{"formula": "LiZrIrNi", "sg": "F-43m", "xc": "DFT (PBEsol)", "ΔE_f [eV atom⁻¹]": -0.40}
{"formula": "TiCu₂Al", "sg": "P6₃/mmc", "xc": "DFT (PBEsol)", "ΔE_f [eV atom⁻¹]": -0.28}
{"formula": "ordered MoS₀.₅SeTe₀.₅", "sg": "P3m1", "xc": "r2SCAN+rVV10", "ΔE_f [eV atom⁻¹]": -0.46}
{"formula": "L12 Ni3Co", "sg": "Pm-3m", "xc": "r2SCAN meta-GGA", "ΔE_f [eV atom⁻¹]": 0.01}
{"formula": "Cu2HgBrCl2I", "sg": "P1", "xc": "PET-OMAD-S (machine-learned potential)", "ΔE_f [eV atom⁻¹]": -0.46}
{"formula": "Zr₄N₃", "sg": "I4/mmm", "xc": "PET-MAD-S 1.6 (machine-learned potential)", "ΔE_f [eV atom⁻¹]": -1.80}
{"formula": "SrPt₂ZnAl", "sg": "I4̄m2", "xc": "HSE06 hybrid DFT", "ΔE_f [eV atom⁻¹]": -0.90}
{"formula": "ScMnNi₄", "sg": "F4̄3m", "xc": "r2SCAN meta-GGA", "ΔE_f [eV atom⁻¹]": -0.39}
{"formula": "Sc₂TiN₂", "sg": "R3̄m", "xc": "HSE06 hybrid DFT", "remark": "doubtful: it includes the strain energy of another functional's geometry", "ΔE_f [eV atom⁻¹]": -1.57}
{"formula": "NiPTe", "sg": "P3m1", "xc": "BEEF-vdW", "ΔE_f [eV atom⁻¹]": -0.05}
{"formula": "ordered MgSi₀.₅Ge₀.₅Sb₂", "sg": "I4̄", "xc": "AM05", "ΔE_f [eV atom⁻¹]": -0.02}
{"formula": "Fr2KBiH2F4", "sg": "I4/mmm", "xc": "r2SCAN+D3(BJ)", "ΔE_f [eV atom⁻¹]": -1.90}
{"formula": "HfTi₅N₆", "sg": "P6̄m2", "xc": "r2SCAN meta-GGA", "ΔE_f [eV atom⁻¹]": -1.81}
{"formula": "LiYS2", "sg": "P4/mmm", "xc": "PET-OMat-S (machine-learned potential)", "ΔE_f [eV atom⁻¹]": -1.80}
{"formula": "Mo3Rh2Pt", "sg": "P4/mmm", "xc": "HSE06 hybrid DFT", "ΔE_f [eV atom⁻¹]": -0.25}
{"formula": "LiAgGa₂Se₄", "sg": "I4̄", "xc": "HSE06 hybrid DFT", "ΔE_f [eV atom⁻¹]": -0.81}